Calculated properties

According to the study of adsorption in BEEF-vdW (on RPBE's structures), a (0001) slab of NaTi3O2N2 (space group #166) (slab: large) has a standard deviation σ_BEEF of the binding energy of adsorbed CO of 0.11 eV. According to the study of adsorption in BEEF-vdW (on RPBE's structures), the (10-14) surface of ZrTaC2 (space group R-3m) has a standard deviation σ_BEEF of the binding energy of adsorbed CO of 0.14 eV. At the the study of adsorption in BEEF-vdW (on RPBE's structures) level, a (001) slab of ordered Mo4Ga1.25Al1.75B4 (space group #35) (slab: large) shows a standard deviation σ_BEEF of the binding energy of adsorbed CO of 0.15 eV. According to the study of adsorption in BEEF-vdW (on RPBE's structures), the (001) surface of BaRuIrAs2 (space group I-4m2) (slab: large) has a standard deviation σ_BEEF of the binding energy of adsorbed CO of 0.18 eV. At the the study of adsorption in BEEF-vdW (on RPBE's structures) level, a (001) slab of TlNi2S2 (space group #139) (slab: large) shows a standard deviation σ_BEEF of the binding energy of adsorbed CO of 0.25 eV. According to the study of adsorption in BEEF-vdW (on RPBE's structures), a (010) slab of TiGeSi (space group #63) has a standard deviation σ_BEEF of the binding energy of adsorbed CO of 0.12 eV. At the the study of adsorption in BEEF-vdW (on RPBE's structures) level, a (0001) slab of ZrTa2Si2C2 (space group #166) (slab: large) shows a standard deviation σ_BEEF of the binding energy of adsorbed CO of 0.26 eV. At the the study of adsorption in BEEF-vdW (on RPBE's structures) level, a (100) slab of CsRuIr3As4 (space group #28) (slab: large) shows a standard deviation σ_BEEF of the binding energy of adsorbed CO of 0.13 eV.